Simulation summary

diffusion Monte Carlo on cohesion (with LDA's fixed nodes, against r2SCAN+rVV10) run on BaN8Si6 (space group Imm2, no. 44) finished: diffusion Monte Carlo correction to the cohesive energy = -0.08 eV atom⁻¹
r2SCAN+rVV10 run on AuCuSe (space group I41/a, no. 88) finished: V/N = 37.0 A^3/atom
r²SCAN run on ZnAuF3 (space group Pmn21) finished: formation enthalpy = -1.81 eV atom⁻¹
r²SCAN run on C4CaFeMnY (space group Pmm2, no. 25) finished: magnetic moment = 0.00 μ_B/atom
r²SCAN run on ErMnGa (space group Pnma) finished: B_0 = 77 GPa
r²SCAN run on CdS3Zn2 (space group Cc, no. 9) finished: formation enthalpy = -0.91 eV atom⁻¹
r²SCAN run on Zr2CrAg (space group P4/nmm) finished: formation enthalpy = 0.01 eV atom⁻¹
r2SCAN+rVV10 run on GeS6SiSn (space group P1, no. 1), non-spin-polarized finished: calculated density = 3.30 g/cm³, atomization energy per atom = 3.90 eV atom⁻¹